Calculated properties

At the r²SCAN+D4 level, Cu2Na4RbCsS4 (Cmmm) (remark: doubtful: it includes the strain energy of another functional's geometry) shows an energy of mixing from CsNa2CuS2 and RbNa2CuS2 in the I4/mmm structure of 0.812 meV/atom.